{"compound": "low-density a-InGaZnO4 (ρ = 5.24 g/cm³)", "system": "O atom (bonded to 1 In, 1 Ga and 1 Zn at 1.81 to 2.08 Å), pristine, quenched model 1", "method": "r2SCAN meta-GGA", "remark": "such values missed their lab check; a learned potential made the glass", "¹⁷O quadrupole coupling C_Q (eQV_zz/h) [MHz]": -4.70, "asymmetry parameter η of the electric field gradient tensor": 0.85}